Calculated properties

Q: What does PBEsol give for a neutral vacancy on the Ga sublattice in AlAs5Ga2In2 (I-4m2) (30-atom supercell)?
A: The theoretical energy gap between occupied and unoccupied states is 0.000 eV.

Task: estimate the LDA result for Cl12SbSe23 (Cm).
Answer: theoretical energy gap between occupied and unoccupied states 0.000 eV

Q: What does r²SCAN+rVV10 give for a Pb atom occupying an Al lattice site in AlCoMn2 (F-43m) (substituted fraction x = 1/8)?
A: The theoretical energy gap between occupied and unoccupied states is 0.000 eV.

Q: What does PBEsol+U give for a vanadium atom occupying a Ta lattice site in TaTe4 (P4/mcc) (substituted fraction x = 1/8) (remark: doubtful: the moment doesn't fit the electron count, so bands are partly filled on this k-mesh)?
A: The theoretical energy gap between occupied and unoccupied states is 0.000 eV.